DFT results

r²SCAN+rVV10 gives N₂H₄ adsorbate on Si(110) with a complete Si–H termination layer (molecular adsorption, coverage 0.80 nm⁻²) a shortest nonbonded distance from adsorbate N to surface Si of 3.25 Å, a largest change in N-N bond length on adsorption of -0.006 Å and a largest change in N-H bond length on adsorption of 0.002 Å.